Computed values

Within PBE, ordered Sn₀.₂₅Si₀.₇₅O₂ (space group C2, monoclinic) ((001)-plane biaxial strain: -1%) (remark: doubtful) is found to have a hole effective mass (harmonic mean over directions) of 4.375 m₀.